| Crystal | Symmetry | System | Theory | Remark | Migration barrier in all three dimensions [eV] | Interstitial migration energy Em along a path that never takes a substitutional site [eV] |
|---|---|---|---|---|---|---|
| RuSi | Pm-3m, #221 | Cr_i migration | r2SCAN meta-GGA | not checked against measurements; too small to resolve in some methods | 0.21 | 0.21 |